Calculated properties

1. otherwise H-terminated Si(001)-2×1, band of the Si-Cl stretch of Cl bonded to Si (one mode per cell) at the reacting site before the step Cl* + H* → HCl(g) (with both atoms from the first of two neighbouring top atoms that aren't dimerised (SiH-Cl and SiH-H); each site atom also has an outer H), 2.4 nm² cell: r2SCAN+rVV10 bond length averaged over the stretching bonds 2.072 Å, Cartesian spring constant between the bonded atoms along the internuclear axis 13.7 eV/Å²
2. bare Ru(0001) surface, band of the symmetric C-H stretch of CH3 bonded to In (2 modes per cell) at the reacting site after the step InMe3 → InMe2* + Me*, 1.0 nm² cell: r2SCAN+rVV10 (remark: the product may have lower forms) bond length averaged over the stretching bonds 1.092 Å, Cartesian spring constant between the bonded atoms along the internuclear axis 30.8 eV/Å²
3. amorphous SiO2 with 4.1 OH per nm², band of the O-H stretch of hydrogen-bonded OH bonded to Si (one mode per cell) at the reacting site before the step O-H* + (O)2MoCl3* → (O)3MoCl2* + HCl (earlier: MoCl5 binds at O-H and loses Cl as HCl, then the grafted group loses Cl as HCl to another O-H), 1.5 nm² cell: rev-vdW-DF2 (remark: one small patch, and a learned potential made the glass) bond length averaged over the stretching bonds 0.984 Å
4. β-Si$_3$N$_4$(0001) with 6.0 NH$_2$/nm² and 6.0 NH/nm², band of the C-O stretch of CO bonded to Ru (the lower in wavenumber of 2 such; one mode per cell) at the reacting site after the step Ru(chd)(CO)3 → Ru(chd)(CO)2* + CO (chd = 1,3-cyclohexadiene), 1.5 nm² cell: PBEsol (remark: the product may have lower forms) bond length averaged over the stretching bonds 1.172 Å
5. amorphous InGaZnO4 with 6.9 OH per nm², band of the O-H stretch of OH bonded to two Zn (one mode per cell) at the reacting site after the step O-H* + O-AlMe2* → (O)2AlMe* + CH4 (earlier: AlMe3 monomer binds at O-H and loses Me as CH4), 1.2 nm² cell: rev-vdW-DF2 (remark: one small patch, and a learned potential made the glass; the product may have lower forms) bond length averaged over the stretching bonds 0.986 Å
6. hydroxylated (-111) surface of monoclinic HfO$_2$ with 2.3 terminal OH/nm² and 2.3 bridging OH/nm², band of the antisymmetric Si-Cl stretch of Cl bonded to Si (2 modes per cell) at the reacting site after the step O-H* + Si2Cl6 → O-Si(SiCl3)Cl2* + HCl (SiCl3 = trichlorosilyl), 1.3 nm² cell: rev-vdW-DF2 (remark: the product may have lower forms) bond length averaged over the stretching bonds 2.066 Å
7. bare Mo(110) surface, band of the W-F stretch of F bonded to W (one mode per cell) at the reacting site after the step WF5* → WF4* + F* (earlier: WF6 dissociates at its bond to F), 1.1 nm² cell: r2SCAN+rVV10 (remark: other bonds also changed, which the equation doesn't show; the product may have lower forms) bond length averaged over the stretching bonds 1.855 Å, Cartesian spring constant between the bonded atoms along the internuclear axis 25.8 eV/Å²